[PBEsol] wurtzite-stannite CdCu2GeS4, under uniaxial strain of -1.6% in the [001] direction: orientationally averaged effective hole mass (harmonic average) = 0.338 m0, elastic strain energy = 1.943 meV/atom, axial stress under uniaxial loading (tensile positive) = -1.924 GPa
[r2SCAN+D3(BJ)] InSbSSe2 [P3m1]: orientationally averaged effective hole mass (harmonic average) = 0.528 m0, median energy of optical transitions = 3.442 eV
[TASK] ordered RbK0.25Na0.25Li0.5Te [I-42m] (remark: doubtful): orientationally averaged effective hole mass (harmonic average) = 1.500 m0
[r2SCAN+D3(BJ)] C6H10Cl4N4Pd [P-1] (remark: doubtful): orientationally averaged effective hole mass (harmonic average) = 5.385 m0
[PBEsol] HfAg2TeO6 [Fm-3m]: orientationally averaged effective hole mass (harmonic average) = 1.873 m0
[r2SCAN+D3(BJ)] C4H8N2O2S [P-1] (remark: doubtful): orientationally averaged effective hole mass (harmonic average) = 3.784 m0
[r2SCAN+D3(BJ)] C6H14S5 [C2], P = 3 GPa: orientationally averaged effective hole mass (harmonic average) = 1.402 m0
[r2SCAN] Ag6AsPO8 [R3], (10-10) in-plane biaxial strain of -1.5% (remark: doubtful): orientationally averaged effective hole mass (harmonic average) = 2.025 m0
[r2SCAN] Al2ZnO4 [Cmcm]: orientationally averaged effective hole mass (harmonic average) = 1.454 m0
[r2SCAN+rVV10] Be2BO3H [R-3c], (0001) in-plane biaxial strain of -3%: orientationally averaged effective hole mass (harmonic average) = 1.435 m0, elastic strain energy = 24.51 meV/atom, avg. in-plane stress (+ = tension) = -13.91 GPa
[SCAN+rVV10] ordered Cs0.25Rb0.25K0.5Cl [P2/m] (remark: doubtful): orientationally averaged effective hole mass (harmonic average) = 1.794 m0
[BEEF-vdW] NiFr2F6 [Fm-3m], (001) biaxial strain, ε∥ = +1.5%, ε⊥ = 0: orientationally averaged effective hole mass (harmonic average) = 4.355 m0
[r2SCAN] half-Heusler PtTiGe [F-43m], under uniaxial strain of -0.75% in the [110] direction: orientationally averaged effective hole mass (harmonic average) = 0.637 m0, elastic strain energy = 0.573 meV/atom, axial stress under uniaxial loading (tensile positive) = -1.388 GPa
[r2SCAN] CN [Pnnm], P = 8 GPa: orientationally averaged effective hole mass (harmonic average) = 0.632 m0
[r2SCAN] Cu2ScLuO2Se2 [P4mm], under uniaxial strain of -1.5% in the [110] direction (remark: doubtful): orientationally averaged effective hole mass (harmonic average) = 0.623 m0
[mBJ] InAl3As2P2 [P3m1], -1.5% uniaxial strain along [11-20], other dimensions held: orientationally averaged effective hole mass (harmonic average) = 0.409 m0